Simulation summary

Pt4NaNi11 (Ama2), far pair / r²SCAN / minimum Na–Na separation: 4.537 Å